According to r2SCAN+rVV10, a 3-atom titanium cluster adsorbed on the α-cristobalite SiO2(101) surface bearing 2.4 trimethylsiloxy and 2.4 OH groups per nm² (lowest heaped or upright form) (remark: may include a change of the surface itself; an atom lies within the surface; the heaped form may be barely stable, or a saddle) has a r_min(Ti-Ti) within the cluster of 2.34 Å, a nearest-neighbour distance to surface H of 2.18 Å, a cluster charge by Bader (QTAIM) partitioning of 0.61 e, a ms of the cluster (Hirshfeld, net) of 3.8 Bohr magnetons and a cluster–support adhesion energy, E_adh (gas-phase cluster fixed in the adsorbed geometry as reference, positive for binding) of 1.84 eV. According to rev-vdW-DF2, the band of the rock of CH3 bonded to Si (mixed with the rock of CH3 bonded to Ru and Si; one mode per cell) at the reacting site after the step SiHMe3 → SiMe3* + H* on bare Ru(0001) (1.0 nm² cell) (remark: not checked against measurements; the product may have lower forms) has an IR band intensity per simulation cell (electric field along the surface normal) of 3.0 km/mol. According to RPBE on r2SCAN geometries, one impact of a neutral 25 eV Ar atom on β-Si3N4(0001) with 6.0 NH2 and 6.0 NH per nm² (incident along the normal, aimed at a point 0.1 Å from the highest Si atom, on a line that passes 0.52 Å from H 0.9 Å above the top and 0.98 Å from N at the top, slab at 0 K) (remark: not checked against measurements; one trajectory, not a mean) has an E(relaxed slab) + E(departed species at rest) − E(initial slab) − E(free projectile) of 1.41 eV. According to r2SCAN with semicore states, an O atom (bonded to 4 Zn at 1.94 to 2.17 Å) in amorphous In-Ga-Zn oxide (In:Ga:Zn = 2:1:3) (defect-free, quenched sample 7) (remark: such values missed their lab check; a learned potential made the glass) has a NQCC C_Q for ¹⁷O of 3.44 MHz. According to r2SCAN, an O atom (bonded to 4 In; 3.84 Å from the defect) at interstitial H (charge -1; as a hydroxyl; nearest metals In at 2.5 Å, In at 2.6 Å, In at 2.8 Å, In at 2.9 Å and In at 3.0 Å) in In2O3 in the amorphous phase (remark: not checked against measurements; a learned potential made the glass; it may ionize in a larger cell; metals trap two of the electrons, and in HSE06 such forms are almost never as stable as charge +1; includes a lasting rearrangement of the glass; without the cell's charged background, about 0.2 eV higher per unit of positive charge; with the core hole its sign may differ) has an O 1s binding energy shift in the initial-state approximation, relative to the O mean in the pristine film of 0.22 eV and a change in the atom's initial-state O 1s binding energy on introducing the defect of -0.03 eV. According to transition-state theory with Eckart tunneling on PW6B95-D3(BJ)//ωB97X-D3(BJ), the gas-phase conversion of Ti(OH)3F to Ti(OH)4 via protonolysis by H2O with release of HF (remark: the same calculation in ωB97M-V missed its lab check on rates) has a log₁₀[k∞(100 °C)/(cm³ molec⁻¹ s⁻¹)] of -19.4, a log₁₀[k∞(200 °C)/(cm³ molec⁻¹ s⁻¹)] of -18.2, a log₁₀[k∞(300 °C)/(cm³ molec⁻¹ s⁻¹)] of -17.4 and a log₁₀[k∞(400 °C)/(cm³ molec⁻¹ s⁻¹)] of -16.9. According to ωB97M-V//r2SCAN+rVV10, EtSH adsorbed on bare rutile GeO2(110) (coverage 0.93 per nm², intact) (remark: not checked against measurements; depends on the slab's thickness) has an adsorption energy, negative when adsorption is favourable of -1.58 eV. According to rev-vdW-DF2//r2SCAN+rVV10, a neutral Sn atom on In's site in clean InN(0001)-2×2 with In adatoms (1.30 nm² cell) (remark: r2SCAN+rVV10 missed its lab check; its electronic state is in doubt; the polar slab has an unscreened field) has a segregation energy E(threefold top-layer site) − E(atomic layer 5) of 0.08 eV.